Computed values

gallium dangling bond bonded to three N with Ge substituted for the gallium atom, near the interface of SiO$_{2}$ on the polar faces of Al$_{0.25}$Ga$_{0.75}$N, 0.6 Å into the Al0.25Ga0.75N from interface 1, the metal face, (0001), of Al0.25Ga0.75N against SiO2 by TASK (remark: one site in one model; shallow levels aren't counted; includes a wider rearrangement of the stack; the carrier is trapped on other atoms nearby) → stable charge state at the VBM of Al$_{0.25}$Ga$_{0.75}$N 2 e, thermodynamically stable charge state at E$_{F}$ = E$_{CBM}$ in Al$_{0.25}$Ga$_{0.75}$N -1 e